Calculations on GaBN2 (#187) (at 2 GPa) with r2SCAN+D3(BJ) yield a CBM effective mass of 0.51 m₀.
Calculations on ZnCu2O4 (#88) (+2.4% (001) biaxial strain, out-of-plane dimension fixed) with DFT (PBEsol) (remark: doubtful) yield a CBM effective mass of 3.87 m₀.
With DFT (PBEsol), we obtain for HZn2PSe5 (#2) a CBM effective mass of 1.13 m₀.
With DFT (r2SCAN), we obtain for AlNaCs2I6 (#164) a CBM effective mass of 0.54 m₀.
With DFT (LDA), we obtain for W3Se2Te4 (#156) (+0.8% strain applied along the [1-100] axis) a CBM effective mass of 0.45 m₀.
With optB88-vdW, we obtain for Cu2BaO2 (#141) (lattice fixed to that of SrCu2O2) a CBM effective mass of 0.29 m₀.
Calculations on LiSc2BiO6 (R3) (-2.25% biaxial strain in the (0001) plane, other dimensions held) with hybrid DFT (HSE06) yield a CBM effective mass of 0.76 m₀.
Calculations on Li3LuAs2 (P-3m1) with r2SCAN+SOC yield a CBM effective mass of 0.33 m₀.